Simulation summary

r2SCAN+rVV10 run on extra O atom on the surface of free-standing pentagonal monolayer PdSe₂ (remark: the carrier is lower when delocalised; such values missed their lab check) finished: (0/1−) level relative to the valence band maximum = 2.01 eV, (0/1−) level's depth below the conduction band minimum = -0.40 eV, ε(0/-1) − E_vac = -3.60 eV
HSE06 (relaxed in HSE06) run on O at an interstitial site in low-density amorphous InGaZnO₄, ρ = 5.53 g cm⁻³, site geometry at q = 0: peroxide, O(1)–Zn 1.96 Å, O(1)–In 2.13 Å, O(2)–In 2.18, 2.24, 2.33 Å, EF = EC, ½O₂ reference (remark: a learned potential made the glass; not checked against measurements, and a related check on crystals missed; one site in one model) finished: charged-state formation energy (q = 0) = 0.52 eV
a collision-limit estimate on CCSD(T)//PBE0-D3(BJ) run on the gas-phase reaction BiF → Bi + F (remark: not checked against measurements; spin-orbit coupling is treated only roughly) finished: upper limit of log10 k∞ (k∞ in s⁻¹) at 200 °C = -25.0, upper limit of log10 k∞ (k∞ in s⁻¹) at 300 °C = -17.9, upper limit of log10 k∞ (k∞ in s⁻¹) at 400 °C = -13.0
ωB97M-V//ωB97X-D3(BJ) run on gas-phase Cl-loss channel [Si(SiH₃)Cl]⁺ → [Si(SiH₃)]⁺ + Cl (remark: not checked against measurements) finished: 0 K dissociation energy = 3.76 eV
r2SCAN run on amorphous multicomponent oxide with In, Ga and Zn cations in a mole ratio of 1:3:2, O atom (bonded to 2 In and 1 Ga; 2.46 Å from the defect) at interstitial H (charge +1; as a hydroxyl; nearest metals Zn at 2.4 Å, Zn at 2.5 Å, In at 2.6 Å, Ga at 2.6 Å and In at 2.7 Å) (remark: not checked against measurements; a learned potential made the glass; without the cell's charged background, about 0.2 eV higher per unit of positive charge; with the core hole its sign may differ) finished: initial-state contribution to the O 1s binding energy shift from the average over O atoms in the defect-free film = -0.38 eV, defect-induced initial-state shift in the O 1s binding energy of the same atom = 0.17 eV
HSE06 on r2SCAN geometries run on amorphous In-Ga-Zn oxide (In:Ga:Zn = 1:1:2), Ga atom (bonded to 4 O at 1.80 to 1.92 Å), defect-free, quenched sample 4 (remark: such values missed their lab check; a learned potential made the glass) finished: gallium-71 quadrupolar coupling C_Q = 18.2 MHz
r2SCAN run on vacant O site near the junction of SiO₂ with the (111) surface of Si, within a-SiO₂, 1.0 Å beyond interface 2, first shell of 2 Si (remark: one site in one model; not converged with the cell's size; the same calculation in HSE06 missed its lab check) finished: Hubbard U of the defect level, U_eff, with q = +1 as the middle charge state = -2.10 eV
r2SCAN+rVV10//rev-vdW-DF2 run on adsorbed acac layer on Ni/Si-terminated NiSi(111), 1.16 nm² cell, acac: acetylacetonate (remark: not checked against measurements; the surface itself rearranges; a forced packing, past saturation) finished: adsorbate formation energy, averaged over all adsorbates at 5.2/nm², with respect to CH₄(g), H₂O(g) and H₂(g) = 5.76 eV
r2SCAN+rVV10 run on SOCl₂ adsorbed on the clean TiN(100) surface, coverage 0.86 per nm², reacted: split into SO (on Ti) and 2 × Cl (on Ti), 2 S-Cl bonds opened (remark: this method missed its lab check; other products may be lower) finished: energy of reactive adsorption from the gas phase, negative for exothermic adsorption = -6.31 eV
r2SCAN+rVV10//rev-vdW-DF2 run on SiH₃F* → SiH₃* + F* on the Si-terminated TaSi₂(101̄2) surface (remark: not checked against measurements) finished: surface reaction energy ΔE, each adsorbate in its own cell = 0.03 eV
PBEsol run on antipolar orthorhombic (Pbca) Hf0.5Zr0.5O2 with Lu on 6.25% of the cation sites and Ta on 6.25% of the cation sites, stress-free, one quasi-random Hf14Zr14Lu2Ta2O64 cell (remark: not checked against measurements) finished: ΔE relative to the polar Pca2_1 phase = -14.1 meV per formula unit
scalar-relativistic Hartree-Fock run on pair of neutral Cl and Sb atoms in vacuum, zero of energy at infinitely separated atoms, lowest electronic state obtained (remark: not checked against measurements) finished: pair interaction energy at an interatomic distance of 0.6 Å = 941.3 eV, pair interaction energy at an interatomic distance of 0.7 Å = 561.4 eV, pair interaction energy at an interatomic distance of 0.8 Å = 345.4 eV, pair interaction energy at an interatomic distance of 0.9 Å = 222.9 eV, pair interaction energy at an interatomic distance of 1 Å = 149.4 eV, pair interaction energy at an interatomic distance of 1.1 Å = 102.2 eV
r2SCAN+rVV10 on rescaled rev-vdW-DF2 geometries run on palladium incorporated at one Si lattice site 0.6 Å beneath the Si-terminated (111) surface of TiSi₂ (C54), axes chosen so that a < b < c (remark: the same calculation in rev-vdW-DF2 missed its lab check on pure metals; the clean surface is partly reconstructed; metastable, as a structure with a displaced host atom lies lower) finished: energy to replace one silicon atom with palladium using the elemental solids as reservoirs = 0.57 eV, energy of the impurity at this site relative to the same kind of site 4.4 Å deep (negative means more stable here) = -0.17 eV
LDA on r2SCAN+rVV10 geometries run on freestanding (011)-oriented ZrO₂ thin film 8 cation layers thick, cut from the ferroelectric orthorhombic Pca2_1 phase, top and bottom surfaces each with 3 adsorbed HCl per 38 Å² cell, polar direction c (remark: not checked against measurements; includes the effect of the field from its faces' net charge; it may have no barrier to the lower form; only metastable) finished: slab energy in excess of the bulk crystal and free HCl at 0 K, divided by the total area of both surfaces = -0.275 J/m^2, formation energy relative to monoclinic P21/c bulk and gas-phase HCl at 0 K = -41.2 meV per cation
PBE0-D3(BJ)//ωB97X-D3(BJ) run on dissociative electron attachment to gas-phase PO₂Br yielding POBr⁻ + O (remark: not checked against measurements) finished: 0 K thermochemical threshold energy = 3.23 eV
r2SCAN run on Ga1 N1 (space group P6₃mc), substitutional Zn solute on the Ga site at the (0001) deformation fault (I2), q = -1 (remark: not checked against measurements) finished: dopant segregation energy at the site closest to the fault plane, taken from the side of the polar fault with the lower dopant energy, negative values meaning segregation is favored = 0.078 eV, dopant segregation energy at the most favorable site near the fault, taken from the side of the polar fault with the lower dopant energy, negative values meaning segregation is favored = 0.004 eV
r2SCAN+rVV10 on rev-vdW-DF2 geometries run on (100) face of bare copper, ordered monolayer of the phosphonic acid C18H39O3P (R-PO(OH)2 → RPO3* + H2, R = octadecyl), 1-molecule cell, 3.94 molecules/nm² (remark: not checked against measurements) finished: SAM formation energy per molecule vs the unfunctionalized surface and gas-phase precursor (negative if exothermic) = -3.10 eV, work function of the unfunctionalized surface = 4.66 eV
RPBE run on fluorite-type CoSi2 (space group Fm-3m), interstitial O, in the lowest form on its migration path (remark: not checked against measurements) finished: lowest principal elastic dipole moment (positive sign: defect expands the lattice) = 7.6 eV, second-largest principal component of the elastic dipole tensor (positive if the defect expands the lattice) = 12.2 eV, highest principal component of the elastic dipole tensor, P_max (positive for expansion of the host) = 16.1 eV
transition-state theory on rev-vdW-DF2//r2SCAN+rVV10 run on bare molybdenum(110), reaction Mo(NMe2)4 → Mo(NMe2)3* + NMe2* (Mo(NMe2)4 = tetrakis(dimethylamido)molybdenum) at a full inhibitor layer of acetylacetone (enol) (bound by Hacac → C5H7O2* + ½ H2; 3.3 per nm²), supercell area 1.54 nm², p_gas = 10 Pa (remark: not checked against measurements; from a constrained structure, not a true saddle; the final products' energy is unknown; the inhibitors move aside, over an unknown barrier; with estimated vibrations) finished: common logarithm of the net per-site reaction rate in s⁻¹ at 150 °C, competition from other reactions ignored = -59.4, common logarithm of the net per-site reaction rate in s⁻¹ at 250 °C, competition from other reactions ignored = -49.1, common logarithm of the net per-site reaction rate in s⁻¹ at 350 °C, competition from other reactions ignored = -42.1
r2SCAN+rVV10 on rev-vdW-DF2 geometries run on bare monoclinic WO3(001), ordered monolayer of the alcohol C12H26O (R-OH → RO* + H*, R = dodecyl, H* on a surface anion) (remark: not checked against measurements; a small difference, which magnifies errors; at one density or more, protons moved, so the layer isn't quite the equation's product) finished: differential reaction energy per molecule from 1.84 to 3.69 molecules/nm² (negative = favorable) = -2.5 eV
r2SCAN + T-matrix and Boltzmann transport run on Si-I, hydrogen at an interstitial site (Hᵢ), q = +1, defect density 1×10²⁰ cm⁻³, without phonon-carrier scattering (remark: this method missed its lab check on dopants that give free carriers; rough, as an atom is too loosely held to be harmonic) finished: mean phonon scattering rate at 1 THz due solely to defect-induced IFC changes = 0.0072 ns⁻¹, mean phonon scattering rate at 1.5 THz due solely to defect-induced IFC changes = 0.042 ns⁻¹, mean phonon scattering rate at 2 THz due solely to defect-induced IFC changes = 0.22 ns⁻¹, mean phonon scattering rate at 3 THz due solely to defect-induced IFC changes = 77 ns⁻¹, mean phonon scattering rate at 4 THz due solely to defect-induced IFC changes = 73 ns⁻¹, mean phonon scattering rate at 6 THz due solely to defect-induced IFC changes = 18 ns⁻¹
HSE06 run on N_O in amorphous Ga-Zn oxide (Ga:Zn = 2:1), O site originally coordinated by two Ga (1.85, 2.03 Å) and two Zn (2.12, 2.15 Å), Fermi level at the CBM, relative to ½N₂ and ½O₂ (remark: a learned potential made the glass; not checked against measurements, and a related check on crystals missed; a single hole may be bound too weakly; one site in one model) finished: charged-state formation energy (q = 0) = 4.71 eV
r2SCAN-D4//ωB97X-D3(BJ) run on gas-phase dissociative ionization e⁻ + Ir(Me-amd)(C2H4)2 → Ir(C2H4)2⁺ + Me-amd + 2 e⁻, Me-amd: N,N'-dimethylacetamidinato (remark: not checked against measurements; a ground state's spin is unsure) finished: 0 K thermochemical threshold energy = 10.84 eV
r2SCAN on HSE06 geometries run on α-quartz SiO2 (space group P3221), Al on Si's site next to Ge on Si's site, charge 0, spin 1/2, about C1 symmetry, nucleus: Si with 4 O at 1.59 to 1.62 Å, 3.5 Å from the atom with the most spin (remark: HSE06, which gave the structure, may spread the hole too far) finished: net spin within the atom's Voronoi cell = -0.002 electrons
HSE06 on r2SCAN geometries run on amorphous In-Ga-Zn oxide (In:Ga:Zn = 2:3:1), In atom (neighbours O at 2.07, 2.08, 2.11, 2.14 and 2.19 Å; nearest metal Ga at 3.14 Å; 5.97 Å from the defect) at an O vacancy holding one H (charge 0; as H on metal; the missing O was bonded to 1 In and 2 Ga; nearest metals In at 2.0 Å, Zn at 2.2 Å, In at 3.1 Å, Ga at 3.2 Å and Ga at 3.2 Å) (remark: a learned potential made the glass; this form is never the stable one in HSE06) finished: s-like net spin within the atom's PAW radius = 0.001 electrons, spin-up minus spin-down p occupancy of the atom's PAW sphere = -0.001 electrons, l = 2 spin population in the atom's PAW augmentation sphere = 0.000 electrons
optB88-vdW//rev-vdW-DF2 run on the reaction Me-amd* → CH3NC(CH3)NCH2* + H* on Rh(111), Me-amd: N,N'-dimethylacetamidinate (remark: the same calculation in rev-vdW-DF2 missed its lab check) finished: Ea from the adsorbed reactant = 0.59 eV
B3LYP-D4/C-PCM run on the second intermediate in the aqueous cleavage of the Si-N bond of Si(OH)2-NH in the ring Si(OH)2NH(SiH2NH)3 (a cluster model of silicon nitride) by F⁻, 3 further explicit waters, etchant at 1 mol/L, associative path; at this point: adduct finished: Si–N_LG distance (LG: leaving group) = 1.728 Å, Si-F bond length (entering group) = 1.827 Å, entering group–reaction centre–leaving group bond angle = 86 °
r2SCAN+rVV10 run on Ce-alloyed polar Pca2₁ HfO₂ with Ce on 37.5% of cation sites, zero stress, single Hf₂₀Ce₁₂O₆₄ SQS, single domain, axis 1 ∥ long axis, axis 3 ∥ P (fluorite reference) (remark: not checked against measurements; the polar phase is strongly distorted) finished: elastic tensor component C44 = 69 GPa, elastic tensor component C55 = 56 GPa, elastic tensor component C66 = 82 GPa
PBEsol run on wurtzite AlN with B on 12.5% of the cation sites and La on 12.5% of the cation sites, stress-free, one quasi-random Al36B6La6N48 cell finished: longitudinal acoustic velocity along c (open circuit) = 8.59 km/s
PBE0-D3(BJ)//ωB97X-D3(BJ) run on reaction ZrOI₂(g) + e⁻ → ZrI₂⁺(g) + O(g) + 2e⁻ (remark: not checked against measurements) finished: 0 K thermochemical threshold energy = 14.39 eV
PBE0-D3(BJ) run on gas-phase reaction SiMe3(OMe) → SiMe2(OMe) + Me finished: bond dissociation enthalpy at 298 K = 376.0 kJ/mol, entropy change of the reaction at 298 K and 1 bar = 170 J/(mol K)
r2SCAN+rVV10 run on polar Pca2₁ phase of ZrO₂ with 6.25 cat.% Y and F on 3.12% of anion sites, fully relaxed Zr₃₀Y₂O₆₂F₂ supercell, one special quasi-random structure finished: ECN of F = 3.0, mean F bond length = 2.221 Å